Calculated properties

formula  symmetry  functional  nearest neighbours (Pd–As) [Å]  nearest neighbours (Pd–Bi) [Å]  nearest neighbours (Ba–As) [Å]
BaPd2BiAs  P21/m, monoclinic  r²SCAN  2.57  2.74  3.39